Calculated properties

## (111)-oriented CdLa₄Ni surface (F-43m, #216), spin-restricted
r²SCAN results
surface energy: 0.8 J/m²

## (103)-oriented CdF₄Zn surface (I4₁/a, #88)
r²SCAN results
surface energy: 0.6 J/m²

## Li3Zn2Be2Al3S10 (P1), (10-2) surface
r²SCAN results
surface energy: 0.5 J/m²

## (211)-oriented Mg₈Rh₅ surface (Fd-3m, #227)
r²SCAN results
surface energy: 1.4 J/m²

## (01-12)-oriented Br₁₈Hg₈Mg₉ surface (P-3m1, #164)
r²SCAN results
remark: perhaps lowered by a distortion
surface energy: 0.1 J/m²

## (130)-oriented KMoO₇Re surface (Cmc2₁, #36)
r²SCAN+U+rVV10 results
surface energy: 0.5 J/m²

## (001)-oriented CaCl₄Cs₂ surface (I4/mmm, #139)
r²SCAN results
surface energy: 0.1 J/m²

## MgAlF5 (C2/c), (10-2) surface
r²SCAN results
surface energy: 0.7 J/m²

## Cu3S2 (P-421m), (301) surface
r²SCAN results
surface energy: 0.5 J/m²

## (310)-oriented Cd₁₆S₁₅Te surface (Im-3m, #229)
r²SCAN+rVV10 results
surface energy: 0.7 J/m²

## (211)-oriented AlInO₅Sr₂ surface (Ima2, #46)
r²SCAN results
surface energy: 1.3 J/m²

## (20-1)-oriented Al₂₃GdO₄₈Si₆ surface (Pm, #6)
r²SCAN results
surface energy: 1.3 J/m²

## PtGe5As2 (P-1), (103) surface
r²SCAN+rVV10 results
surface energy: 1.1 J/m²

## Na2Ga4Th4N5 (P-3m1), (0001) surface
r²SCAN+rVV10 results
surface energy: 0.3 J/m²

## (111)-oriented HfNTi₄ surface (C2/c, #15)
r²SCAN results
surface energy: 2.2 J/m²

## (01-12)-oriented As₂Ca₃O₈ surface (R-3c, #167)
r²SCAN results
remark: perhaps lowered by a distortion
surface energy: 1.1 J/m²